DFT results

hydroxylated monoclinic ZrO2(-111), with 4.5 bridging OH per nm², F atom (bonded to Xe) of intact adsorbed XeF2, coverage 0.75 per nm² by HSE06 ΔSCF on r2SCAN+rVV10 geometries (remark: its lab check passed, but had no case like this; at best metastable, as a reacted form is lower; less sure, as electrons probably drifted into a level that the hole pulls down) -> core-level F 1s binding energy (from the vacuum level of the adsorbate-free surface, calibrated to one measured line) 690.01 eV
clean (10-10) surface of AlN, F atom (bonded to C, and to Al of the surface) of intact adsorbed hexafluorobutadiene, surface coverage 1.08 nm⁻² by PBEsol ΔSCF on r2SCAN+rVV10 geometries (remark: its lab check passed, but had no case like this; at best metastable, as a reacted form is lower) -> core-level F 1s binding energy (from the vacuum level of the adsorbate-free surface, calibrated to one measured line) 692.86 eV
clean monoclinic HfO2(001) surface, F atom (bonded to 2 Hf of the surface) of reacted BF3 (split into BF2 (on Hf and O) and F (on Hf)), surface coverage 0.95 nm⁻² by HSE06 ΔSCF on r2SCAN+rVV10 geometries (remark: its lab check passed, but had no case like this; the surface is metastable, as it has a lower form; other products may be lower) -> core-level F 1s binding energy (from the vacuum level of the adsorbate-free surface, calibrated to one measured line) 690.44 eV
clean anatase TiO2(101) surface, F atom (in ClF2; bonded to Cl; F-Cl 1.73 Å) of reacted ClF3 (split into ClF2 (on O) and F (on Ti)), surface coverage 0.86 nm⁻² by PBEsol ΔSCF on r2SCAN+rVV10 geometries (remark: its lab check passed, but had no case like this; other products may be lower) -> core-level F 1s binding energy (from the vacuum level of the adsorbate-free surface, calibrated to one measured line) 689.87 eV
F-terminated Si(100)-(2×1) (one F per dimer atom), surface F atom (bonded to Sn of the adsorbate; 0.4 Å above the adsorbate-free surface's top heavy atom) beside reacted Sn(NMe2)4 (split into C6H18FN3Sn (with F from the slab, with no bond to the surface) and C2H6N (on Si)), surface coverage 0.85 nm⁻² by r2SCAN ΔSCF on r2SCAN+rVV10 geometries (remark: its lab check passed, but had no case like this; other products may be lower) -> core-level F 1s binding energy (from the vacuum level of the adsorbate-free surface, calibrated to one measured line) 690.03 eV
pristine wurtzite ZnO(10-10), F atom (bonded to Mo, and to Zn of the surface; one of 3 alike) of intact adsorbed MoF6, surface coverage 0.75 nm⁻² by HSE06 ΔSCF on r2SCAN+rVV10 geometries (remark: its lab check passed, but had no case like this; at best metastable, as a reacted form is lower; a bond of the surface opens) -> core-level F 1s binding energy (from the vacuum level of the adsorbate-free surface, calibrated to one measured line) 689.86 eV